DFT results

compound, symmetry, system, theory, HSE06 bandgap used in the calculation (negative if the bands overlap) [eV]
tetragonal gallium monophosphide, "P4₂/mnm, No. 136", "temperature: 300, bands: hse06, doping: 19", r²SCAN's bands fitted to HSE06's (without spin-orbit coupling), 1.86